First-principles data

Compound & Space group & Theory & Result \\
\hline
Zr2MnZn & P4/mmm & r²SCAN & imaginary dielectric function ε_2 (interband only) at 0.5 eV 49; imaginary dielectric function ε_2 (interband only) at 0.75 eV 60; imaginary dielectric function ε_2 (interband only) at 1 eV 34; imaginary dielectric function ε_2 (interband only) at 1.25 eV 26; imaginary dielectric function ε_2 (interband only) at 1.5 eV 23; imaginary dielectric function ε_2 (interband only) at 2 eV 18 \\
Hf2ZnAl & Amm2 & r²SCAN & imaginary dielectric function ε_2 (interband only) at 3 eV 11; imaginary dielectric function ε_2 (interband only) at 5 eV 12 \\
Hf2PdPt3 & P4mm & r²SCAN & imaginary dielectric function ε_2 (interband only) at 3 eV 12; imaginary dielectric function ε_2 (interband only) at 5 eV 15 \\
Mg2GaSn2 & Cmc21 & r²SCAN & imaginary dielectric function ε_2 (interband only) at 3 eV 11; imaginary dielectric function ε_2 (interband only) at 5 eV 2.3 \\
Pt5Ge & C2/m & r²SCAN & imaginary dielectric function ε_2 (interband only) at 0.5 eV 89; imaginary dielectric function ε_2 (interband only) at 0.75 eV 61; imaginary dielectric function ε_2 (interband only) at 1 eV 55; imaginary dielectric function ε_2 (interband only) at 1.25 eV 49; imaginary dielectric function ε_2 (interband only) at 1.5 eV 39; imaginary dielectric function ε_2 (interband only) at 2 eV 27 \\
BaRh4Ge6 & I-42m & r²SCAN & imaginary dielectric function ε_2 (interband only) at 3 eV 18; imaginary dielectric function ε_2 (interband only) at 5 eV 9.1 \\
CaAu2In & Fm-3m & r²SCAN & imaginary dielectric function ε_2 (interband only) at 3 eV 2.5; imaginary dielectric function ε_2 (interband only) at 5 eV 6.3 \\
Sr2Ag6GaAl & C2/m & r²SCAN & imaginary dielectric function ε_2 (interband only) at 0.5 eV 89; imaginary dielectric function ε_2 (interband only) at 0.75 eV 71; imaginary dielectric function ε_2 (interband only) at 1 eV 38; imaginary dielectric function ε_2 (interband only) at 1.25 eV 25; imaginary dielectric function ε_2 (interband only) at 1.5 eV 18; imaginary dielectric function ε_2 (interband only) at 2 eV 12 \\
Sc2RuAl & P4/mmm & r²SCAN & imaginary dielectric function ε_2 (interband only) at 3 eV 16; imaginary dielectric function ε_2 (interband only) at 5 eV 9.4 \\
Cs2Ag2Cl5 & P4/mmm & r2SCAN+rVV10 & imaginary dielectric function ε_2 (interband only) at 3 eV 0.03; imaginary dielectric function ε_2 (interband only) at 5 eV 1.2 \\
NiPd2Se6 & C2/m & r2SCAN+rVV10 & imaginary dielectric function ε_2 (interband only) at 3 eV 10; imaginary dielectric function ε_2 (interband only) at 5 eV 4.5 \\
Ca2CoRh2Ir2B4 & Fmmm & r²SCAN & imaginary dielectric function ε_2 (interband only) at 0.5 eV 16; imaginary dielectric function ε_2 (interband only) at 0.75 eV 16; imaginary dielectric function ε_2 (interband only) at 1 eV 20; imaginary dielectric function ε_2 (interband only) at 1.25 eV 24; imaginary dielectric function ε_2 (interband only) at 1.5 eV 30; imaginary dielectric function ε_2 (interband only) at 2 eV 22 \\
CaMgBi & I4/mmm & r2SCAN+rVV10 & imaginary dielectric function ε_2 (interband only) at 3 eV 20; imaginary dielectric function ε_2 (interband only) at 5 eV 7.8 \\
MgNiSi & P4/nmm & r²SCAN & imaginary dielectric function ε_2 (interband only) at 3 eV 9.4; imaginary dielectric function ε_2 (interband only) at 5 eV 7.0 \\
Mg8Pd2In & C2/m & r²SCAN & imaginary dielectric function ε_2 (interband only) at 0.5 eV 111; imaginary dielectric function ε_2 (interband only) at 0.75 eV 83; imaginary dielectric function ε_2 (interband only) at 1 eV 66; imaginary dielectric function ε_2 (interband only) at 1.25 eV 43; imaginary dielectric function ε_2 (interband only) at 1.5 eV 31; imaginary dielectric function ε_2 (interband only) at 2 eV 14 \\
Pd2Cu3Ga8 & Cmmm & r²SCAN & imaginary dielectric function ε_2 (interband only) at 3 eV 13; imaginary dielectric function ε_2 (interband only) at 5 eV 5.9 \\